compound; space group; case; method; remark; result
the Σ49 (9-14)[11-2] symmetric tilt grain boundary in bcc Nb; -; -; r2SCAN; a lower structure may exist; minimum Nb-Nb distance 2.56 Å
Cu; Fm-3m; cleavage through a sheet of Ru on Cu sites in the (111) plane, 4.52 Ru per nm² or 1 per 4 primitive cells of the plane, neutral cell, cut between atomic planes 2.06 Å apart; PBEsol on rescaled r²SCAN geometries; "the same calculation in r2SCAN missed its lab check; may be of another magnetic state"; "change in relaxed ideal work of fracture per Ru atom (energy at the new surface minus that in the bulk, negative if embrittling) 0.38 eV; relative change in relaxed cleavage energy compared with the pristine crystal 8.4 %"
elementary step CH3CH2CHCH2* + * → CH3CHCHCH2* + H* on Mo(110); -; -; rev-vdW-DF2; not checked against measurements; ΔE of reaction with adsorbates at infinite separation -0.60 eV
a-InGaZnO (In:Ga:Zn = 2:1:1) with one O atom replaced by F; -; -; r2SCAN; "a learned potential made the glass; not checked against measurements; some sites trap no further electrons; some of its traps are shallow in r2SCAN, and may ionise in a larger cell"; site-to-site standard deviation of the +1/-1 thermodynamic transition level 0.36 eV
4H-SiC; P63mc; B on Si's site next to interstitial F, 4H polytype, charge 0, Cs symmetry; RPBE at r²SCAN's lattice; the structure may be metastable in r2SCAN; "fluorine–carbon bond distance in the defect center 1.495 Å; boron–fluorine bond distance in the defect center 1.540 Å"
2H-aluminum nitride; -; complex of a substitutional Ga impurity at the Al site and a substitutional O impurity at the N site, most stable configuration of each charge state; HSE06; not checked against measurements; "Ω_rel for q = -1 with EF at the valence-band maximum 6.6 Å3; relaxation volume (charge state -1, electron reservoir at the CBM) -0.4 Å3; linear strain dependence of the formation energy under in-plane biaxial tension on (001), defect charge -1, Fermi level pinned at the valence band edge -205 meV/%; lowest slope of formation energy vs. tensile strain among defect orientations, uniaxial stress along [100], charge -1, Fermi level at the valence band maximum -90 meV/%; max ∂E_form/∂ε for [100] uniaxial stress, tension positive, maximum taken over orientations, charge state q = -1, εF = VBM -39 meV/%"
clean TiN(100) surface; -; "reaction Ru(EtCp)(dmpd) → Ru(dmpd)* + EtCp* (Ru(EtCp)(dmpd) = (2,4-dimethylpentadienyl)(ethylcyclopentadienyl)ruthenium) at a full inhibitor layer of aniline (bound by aniline → C6H6N* + ½ H2; 4.5 per nm²), cell footprint 1.78 nm²"; r²SCAN+rVV10; "not checked against measurements; a structure isn't fully relaxed; a surface atom is drawn up, over an unknown barrier; from a constrained structure, not a true saddle; its electronic state is in doubt"; "energy of the transition state with respect to the separated reactants 5.00 eV; barrier height measured from the adsorbed state 5.55 eV; ETS(inhibited) − ETS(uninhibited), each at its best site 4.73 eV"
amorphous In-Ga-Zn oxide (In:Ga:Zn = 4:1:1); -; "In atom (neighbours O at 2.06, 2.10, 2.10, 2.14 and 2.29 Å; nearest metal Ga at 3.06 Å; 5.05 Å from the defect) at an O vacancy (charge +1; the missing O was bonded to 4 In; nearest metals In at 2.2 Å, In at 2.3 Å, In at 2.5 Å, In at 2.7 Å and Ga at 3.3 Å)"; LAK on r²SCAN geometries; "a learned potential made the glass; it may ionize in a larger cell; this form is never the stable one in HSE06"; "integrated s spin density within the atom's PAW sphere 0.006 electrons; atomic p spin population (PAW sphere) 0.004 electrons; l = 2 spin population in the atom's PAW augmentation sphere 0.000 electrons"
e + PbF → Pb+ + F- + e (ion-pair production, gas phase); -; -; CCSD(T)//ωB97X-D3(BJ); not checked against measurements; thermodynamic energy threshold E_thr at 0 K 7.75 eV
isolated Mo adatom on an unsupported 1T-PtS2 monolayer; -; -; r²SCAN+rVV10; "the same atoms are lower as another defect; not checked against measurements"; binding energy of the free neutral atom to the sheet (positive if bound) 3.15 eV
ferroelectric o-phase (Pca21) Hf0.5Zr0.5O2 (001) layer between two grounded Ti-terminated TiN (111) contacts; -; 8 cation planes thick, ordered alloy, rock-salt TiN strained to fit the film, abrupt single-domain model, polarization counted from cubic fluorite, with 1/2 O added for each outermost cation at its top interface; r²SCAN+rVV10; "not checked against measurements; such voltages were far off in lab checks, mostly with the wrong sign"; top-minus-bottom electron barrier asymmetry at D = 0, expressed as a voltage -0.16 V
Cl-terminated Si(100)-(2×1), one Cl per surface dimer atom; -; reaction Cl* + PH3 → PH2* + HCl, cell footprint 1.18 nm²; ωB97M-V//r²SCAN+rVV10; r2SCAN+rVV10 missed its lab check on barriers; "barrier height measured from the adsorbed state 1.13 eV; energy of the transition state with respect to the separated reactants 0.97 eV"
splitting of surface-bound SiH3N(C(CH3)(NCH3))(CH3) into surface-bound SiH2N(C(CH3)(NCH3))(CH3) and one hydrogen adatom on the (10-11) face of ruthenium; -; -; harmonic transition-state theory on RPBE//rev-vdW-DF2; "it probably has a faster way to split; no saddle, as the path falls straight to the products; a reactant or product has no intact minimum"; log10 of the site-normalized backward rate constant in s⁻¹ at unit coverages, 300 °C 6.3
amorphous SiO2 with 4.1 OH per nm²; -; "reaction O-H* + Hf(NMe2)4 → O-Hf(NMe2)3* + HNMe2 (Hf(NMe2)4 = tetrakis(dimethylamido)hafnium) at a full inhibitor layer of methanesulfonic acid (bound by MeSO3H + OH* → CH3SO3* + H2O; 3.4 per nm²), less one molecule per cell,, 1.45 nm² cell"; r²SCAN+rVV10; "an unconfirmed saddle; one patch of a glass that a learned potential made; the slab has a lower form"; "atoms-in-molecules (AIM) charge of the reacting O atom at the transition state -1.59 e; atoms-in-molecules (AIM) charge of the reacting H atom at the transition state 0.48 e; atoms-in-molecules (AIM) charge of the reacting Hf atom at the transition state 2.48 e; atoms-in-molecules (AIM) charge of the reacting N atom at the transition state -1.19 e"
aluminum (Al); Fm-3m; substitutional Co on the Al site at the 1/2⟨110⟩ 60° dislocation, b = 1/2⟨110⟩, line direction ⟨110⟩, slip plane (111), defect spacing of 8.5 Å along the line; r²SCAN on PBEsol geometries; this method missed its lab check; binding energy to the dislocation (positive = attractive) 0.39 eV
amorphous HfO2 with 6.7 OH per nm²; -; "reaction O-H* + Hf(MeCp)2Me2 → O-Hf(MeCp)Me2* + MeCpH (Hf(MeCp)2Me2 = dimethylbis(methylcyclopentadienyl)hafnium) at a full inhibitor layer of aniline (bound by aniline + OH* → C6H6N* + H2O; 4.2 per nm²), 1.19 nm² cell, gas at 10 Pa"; transition-state theory on rev-vdW-DF2//r²SCAN+rVV10; "not checked against measurements; crowded by its periodic images; from a constrained structure, not a true saddle; one patch of a glass that a learned potential made; with estimated vibrations"; log10 of the rate constant from the adsorbed state in s⁻¹ at 250 °C -51.2